First-principles data

compound; symmetry; system; functional; remark; result
zinc-blende SiGe; F-43m; substitutional Ni on the Si site (NiSi), ordered alloy, ground-state structure in each charge state; hybrid DFT (HSE06); "a charge isn't stable at this strain; not checked against measurements"; "strain-induced change in formation energy of the defect in charge state +1 with the Fermi level at the valence band maximum, most favourable orientation, (001) biaxial strain of +2% 122 meV; formation energy at -1% strain under [110] uniaxial stress relative to the unstrained crystal, charge state +1, energetically most favourable orientation, Fermi level at the valence band maximum 13 meV"
3C-GaP; -; substitutional Cd on the Ga site neighboring substitutional Mg on the Ga site (CdGa–MgGa), global-minimum configuration found for each charge state; hybrid DFT (HSE06); "a doubtful electronic state; a charge isn't stable at this strain; not checked against measurements"; formation energy relative to the unstrained crystal at +2% biaxial strain in the (001) plane, most stable orientation, defect charge 0 -351 meV